First-principles data

We ran DFT (r2SCAN) on NiAuSi2 in P-3m1 and found that its Ni 3d PDOS at E_F (states/eV/Ni atom) is 0.43, its Au 5d PDOS at E_F (states/eV/Au atom) is 0.15 and its Si 3p PDOS at E_F (states/eV/Si atom) is 0.32. When Ca2SiS8O28 in P2_1/c is calculated with hybrid DFT (HSE06), the calculated energy gap is 7.3 eV. We ran DFT (r2SCAN) on AlNi3Y2Si4 in P-4m2 and found that its calculated energy gap is 0.0 eV. We ran DFT (r2SCAN) on RbCoH3 in P63/mmc and found that its imaginary part of the dielectric constant due to interband transitions at 0.5 eV is 1.0, its imaginary part of the dielectric constant due to interband transitions at 0.75 eV is 0.24, its imaginary part of the dielectric constant due to interband transitions at 1 eV is 0.12, its imaginary part of the dielectric constant due to interband transitions at 1.25 eV is 0.16, its imaginary part of the dielectric constant due to interband transitions at 1.5 eV is 0.12 and its imaginary part of the dielectric constant due to interband transitions at 2 eV is 0.66. When CsAs2S4 in P-1 is calculated with r2SCAN+rVV10, the n-type DOS effective mass is 1.4 mₑ, the N_c at 300 K is 4.3e+19 cm⁻³, the gap to the next-higher conduction band is 0.12 eV, the hole effective mass is 1.9 mₑ, the valence-band density-of-states effective mass is 3.5 mₑ and the valence-band effective DOS at 300 K is 1.7e+20 cm⁻³. When IrMnMg2O6 in R3 is calculated with r2SCAN+U, the ρλ product along the least favorable axis is 63.1 ×10⁻¹⁶ Ω m² and the spin polarization of the current is 100 %. We ran hybrid DFT (HSE06) on C5H6Cl2GaN in P-1 and found that its calculated energy gap is 4.9 eV. We ran DFT (r2SCAN) on Ag16Ca6P in Im-3m and found that its Bader partial charge averaged over Ca sites is 1.43 e, its Bader partial charge averaged over Ag sites is -0.40 e and its Bader partial charge averaged over P sites is -2.10 e.